Calculated properties

Task: estimate the r2SCAN result for tetragonal PtCaTe (I4$_1$md).
Answer: electronic DOS in a window of about ±0.2 eV centered on the Fermi energy 0.283 states/eV per atom